Simulation summary

[DFT (r2SCAN)] SrCaHf2O6 (Imm2, orthorhombic): ΔE(VB1–VB2) = 0.00 eV
[r²SCAN+rVV10] Cs2KLuSb2 (Ibam): ΔE(VB1–VB2) = 0.30 eV